Calculated properties

| crystal | space group | case | functional | remark | result |
|---|---|---|---|---|---|
| α-quartz GeO2 | P3121 | Hf on Ge's site next to P on Ge's site, charge 0, spin 1/2, about C1 symmetry, nucleus: O with 1 P at 1.53 Å and 1 Hf at 2.23 Å, 2.63 Å from the atom with the most spin | r2SCAN on HSE06 geometries | this charge is never the stable one; in a test radical the isotropic part was over 25% off the all-electron value | ¹⁷O A_iso -127 MHz; anisotropic part b of the ¹⁷O hyperfine interaction (A∥ = a_iso + 2b) -11.0 MHz |
| monoclinic HfO2 | - | lithium-silicon pair (Li_{i}–Si_{Hf}), q = +1 | r2SCAN | such values missed their lab check | initial-state O 1s core-level binding-energy shift relative to the perfect crystal (single atom 2.7 Å from the defect center, highest value among 3 inequivalent sites at that distance) 0.71 eV; O 1s XPS binding energy shift from the pristine host (initial-state approximation, one atom 2.9 Å away from the defect center) 0.37 eV; O 1s XPS binding energy shift from the pristine host (initial-state approximation, one atom 3.0 Å away from the defect center) 0.28 eV; O 1s XPS binding energy shift from the pristine host (initial-state approximation, one atom 3.9 Å away from the defect center) 0.07 eV |
| reaction TiCpCl3* + H* → TiCl3* + CpH* on Si/Ti-terminated Ti5Si3(0001) | - | - | rev-vdW-DF2 | this method missed its lab check; the program warned about an electronic state; a much lower path may exist; DFT didn't follow the whole path | transition-state energy relative to the separately adsorbed reactants 2.66 eV |
| Si2Cl6 adsorption on GaN(0001) covered by OH on 0.75 and H2O on 0.25 of the top Ga atoms | - | molecularly adsorbed at 0.95 per nm² | rev-vdW-DF2//r2SCAN+rVV10 | not checked against measurements; partly dissociated, with a bond stretched by over 18%; the slab has an unscreened polarization field; the surface is metastable, as it has a lower form; at best metastable, as a reacted form is lower in r2SCAN+rVV10; a bond of the surface opens | adsorption energy, defined as E(adsorbate/surface) − E(surface) − E(free adsorbate) -0.73 eV |
| gaseous InH3(NH3) | - | name: amminetrihydridoindium | binary-encounter-Bethe (BEB) theory on G0W0 levels//ωB97X-D3(BJ) | not checked against measurements | total EI cross section (70 eV) 9.19 Å²; total EI cross section (100 eV) 8.91 Å²; total EI cross section (200 eV) 7.19 Å²; total EI cross section (500 eV) 4.36 Å²; total EI cross section (1000 eV) 2.70 Å² |
| Si–Si oxidation reaction between the HO2⁻ anion and the SiF3–SiH2OH molecular cluster model of silicon in water | - | 3 addl. explicit H2O, 1 M etchant, alt. path (not lowest found), stepwise oxidation | PBE0-D3(BJ)/SMD//B3LYP-D4 | this method missed its lab check | ΔG‡ at 25 °C (maximum rise in G from the reactants or any prior minimum) 58.1 kJ mol⁻¹ |
| amorphous InGaZnO4 with 6.9 OH/nm² | - | band of the antisymmetric Si-O stretch of O bonded to Ga and Si (mixed with the Ga-O stretch of O bonded to Ga and Si; one mode per cell) at the reacting site after the step O-H* + O-SiH2(NEt2)* → (O)2SiH2* + HNEt2 (earlier: SiH2(NEt2)2 binds at O-H and loses NEt2 as HNEt2), 1.2 nm² supercell | r2SCAN+rVV10 | such values missed their lab check in r2SCAN+rVV10; one small patch, and a learned potential made the glass; the product may have lower forms | harmonic frequency ω 979 cm-1; harmonic wavenumber with deuterium substituted for hydrogen 968 cm-1 |
| a-GaZnO (Ga:Zn = 2:1) | - | O atom (bonded to 2 Ga and 1 Zn; 2.94 Å from the defect) at an O vacancy (charge 0; the missing O was bonded to 2 Ga and 1 Zn; nearest metals Ga at 1.5 Å, Ga at 1.6 Å, Zn at 2.4 Å, Zn at 3.1 Å and Ga at 3.2 Å) | LAK on r2SCAN geometries | such values missed their lab check; a learned potential made the glass | NQCC C_Q for ¹⁷O 4.41 MHz |
| gas-phase dissociative ionization e⁻ + Hf(GeH3)(NMe2)3 → Hf(NMe2)3 + GeH3⁺ + 2 e⁻ | - | - | B2GP-PLYP-D3(BJ)//ωB97X-D3(BJ) | not checked against measurements | thermodynamic energy threshold E_thr at 0 K 11.21 eV |
| Si(111), with one H on each top Si atom | - | recoil ejection of H from the surface, kick 50° from the outward normal at a random open azimuth to the H atom, which has 1 H-Si bond to the surface and is outermost, 1.15 nm² cell at 0 K | HSE06 on r2SCAN geometries | the same calculation in r2SCAN missed its lab check on differences between elements' cohesive energies | E_removal (neutral H to infinite separation, unrelaxed) 3.50 eV |
| a-InGaO (In:Ga = 1:1) | - | In atom (neighbours O at 2.08, 2.08, 2.13, 2.19 and 2.23 Å; nearest metal Ga at 3.00 Å; 2.73 Å from the defect) at interstitial H (charge +1; as a hydroxyl; nearest metals Ga at 2.3 Å, Ga at 2.5 Å, In at 2.7 Å, In at 2.8 Å and Ga at 3.3 Å) | r2SCAN | such values missed their lab check, which had only other elements; a learned potential made the glass; includes a lasting rearrangement of the glass | ¹¹⁵In nuclear quadrupole coupling constant (C_Q) -218 MHz; η_Q 0.75 |
| amorphous Si40O70 (SiOₓ, x = 1.75) | - | reaction Si-Si + HCl → Si-Cl + H-Si of one molecule with one Si-Si bond, at one 2.3 Å bond picked for a low product, with the attacked Si bonded to 3 O and 1 Si, and the leaving Si to 3 O and 1 Si at angles of 110°, 110° and 111° to the bond, before the molecule comes | r2SCAN+rVV10 | the glass is a bond-switching model | Bader effective charge of the Si being attacked 2.63 e; net Bader charge on the departing Si 2.29 e |
| pristine CoSi2(111) terminated by a complete Si–Co–Si triple layer | - | N atom (bonded to H, N and C) of intact adsorbed benzotriazole, surface coverage 0.91 nm⁻² | PBEsol ΔSCF on r2SCAN+rVV10 geometries | not checked against measurements | core-level N 1s binding-energy shift (relative to N bonded to H, C and N in gaseous benzotriazole, after adding the adsorbate-free surface's work function) -0.53 eV |
| zircon-type ZrSiO4 | - | yttrium-lanthanum pair (Y_{Zr}–La_{Zr}), charge 0, spin 1, about C1 symmetry, nucleus: O with 1 Si at 1.62 Å, 1 Zr at 2.17 Å and 1 Y at 2.62 Å, 6.99 Å from the atom with the most spin | r2SCAN on HSE06 geometries | the defect's images may have set the spin's place; in a test radical the isotropic part was over 25% off the all-electron value | ¹⁷O A_iso -23.6 MHz; anisotropic part b of the ¹⁷O hyperfine interaction (A∥ = a_iso + 2b) -31.3 MHz |
| the aqueous conversion of [Co(C6H18N4)(H2O)2]²⁺ (octahedral, quartet, ligand bound by 4 amine N) to [Co(C6H18N4)(H2O)]²⁺ (trigonal bipyramidal, quartet, ligand bound by 4 amine N) | - | balanced by liquid water; ligand, in any protonation state: triethylenetetramine | ωB97M-V/SMD//B3LYP-D4 with no outer waters | not checked against measurements | change in standard Gibbs free energy at 25 °C 4.0 kJ mol⁻¹ |
| rhombohedral BaTiO3 | - | platinum substituting for barium | DD-RSH-CAM | this charge state isn't settled | nearest-neighbor Pt-O distance (charge state +1) 1.92 Å; Pt dopant offset from the lattice site at q = +1 1.42 Å; nearest-neighbor Pt-O distance (charge state 0) 2.02 Å; Pt dopant offset from the lattice site at q = 0 1.57 Å |
| gas-phase oxygen transfer Rh(acac) + N2O → RhO(acac) + N2 | - | acac: acetylacetonate | ωB97X-D3(BJ) | a ground state's spin is unsure | ΔZPVE from separated reactants to the transition state on the triplet PES -1.6 kJ mol⁻¹ |
| monoclinic ZrO2 | - | tantalum-strontium pair (Ta_{Zr}–Sr_{Zr}), 0 charge state, S = 1/2, symmetry close to C1 | HSE06 | this charge is never the stable one | net spin magnetization summed over all O sites 1.02 electrons; net spin magnetization summed over all Sr sites 0.02 electrons; net spin magnetization summed over all Ta sites 0.00 electrons; net spin magnetization summed over all Zr sites -0.03 electrons |
| β-Si3N4(0001) slab with 6.0 NH2 and 6.0 NH surface sites per nm² | - | reaction Ta-N-H* + TaCl5 → Ta-N-TaCl4* + HCl (next cycle's ligand exchange; following N-H* + TaCl5 → N-TaCl4* + HCl and then N-TaCl4* + NH3 → N-TaCl3(NH2)* + HCl and then N-TaCl3(NH2)* + NH3 → N-TaCl2(NH2)2* + HCl and then N-TaCl2(NH2)2* + NH3 → N-TaCl(NH2)3* + HCl and then N-TaCl(NH2)3* + NH3 → N-Ta(NH2)4* + HCl; the grafted Ta is bonded to one NH of the surface), 1.50 nm² surface cell | r2SCAN+rVV10 | - | computed thin-slab band gap with surface states for the starting surface 3.38 eV; computed E_LUMO − E_HOMO of the thin slab after the step (surface states counted, any volatile product removed) 2.00 eV |
| N vacancy close to the SiO2/Al0.25Ga0.75N interface for the two polar orientations of Al0.25Ga0.75N | - | 3.9 Å into the Al0.25Ga0.75N from interface 1, the metal face, (0001), of Al0.25Ga0.75N against SiO2, at a site bonded to 2 Al + 2 Ga, Fermi level at the VBM of Al0.25Ga0.75N, against N2 molecules | HISS | one site in one model; not checked against measurements | ΔE_f, charge state -1 9.14 eV |
| hydroxylated TiO2 (anatase) (001), 4.7 terminal OH/nm^2 | - | reaction O-H* + (O)2Ti(OiPr)2* → (O)3Ti(OiPr)* + iPrOH (later ligand exchange; following O-H* + Ti(OiPr)4 → O-Ti(OiPr)3* + iPrOH and then O-H* + O-Ti(OiPr)3* → (O)2Ti(OiPr)2* + iPrOH; the grafted Ti is bonded to two O of the surface), surface cell area 1.28 nm² | HSE06-D3(BJ)//r2SCAN+rVV10 | r2SCAN+rVV10 missed its lab check on barriers; may be largely strain | forward barrier, highest climb from a minimum to a saddle point 0.55 eV; reverse activation energy, taken as the largest rise from a minimum to a saddle point 0.13 eV |
| amorphous In-Ga-Zn oxide (In:Ga:Zn = 3:1:1) | - | O atom (bonded to 3 In and 1 Zn; 2.70 Å from the defect) at an O vacancy holding one H (charge +1; as H on metal; the missing O was bonded to 2 In, 1 Ga and 1 Zn; nearest metals Ga at 1.7 Å, In at 2.2 Å, In at 2.3 Å, Zn at 2.7 Å and Ga at 3.2 Å) | r2SCAN | such values missed their lab check; a learned potential made the glass; includes a lasting rearrangement of the glass | NQCC C_Q for ¹⁷O 2.96 MHz; η_Q 0.51 |
| adsorbed SiF4 on Si-terminated TaSi2(10-12) carrying 3.9 pre-adsorbed Cl per nm² | - | 1.53 nm² surface supercell | r2SCAN+rVV10//rev-vdW-DF2 | the same calculation in rev-vdW-DF2 missed its lab check on clean surfaces | energy of adsorption (negative = exothermic) -0.32 eV; adsorption energy penalty vs. the clean surface (positive = weaker binding) -0.05 eV |
| initially bare Mo(110), then modified (added H: 7.2 per nm²) | - | recoil ejection of MoH from the surface, kick along the outward normal to the group MoH as a whole with ligands that it shared with its neighbours, which has 10 Mo-Mo, 1 Mo-H and 2 H-Mo bonds to the surface and whose Mo lies 1.11 Å below the highest atom, 0.84 nm² cell at 0 K, one trajectory after a recoil of 8.089 eV, the departing fragment being the kicked atoms with any ligands that hung on them, less any that have broken away | r2SCAN molecular dynamics | - | magnetic moment within the departing fragment's atomic spheres at 145.93 fs 4.46 μB; magnetic moment within the departing fragment's atomic spheres at 196.18 fs 4.53 μB |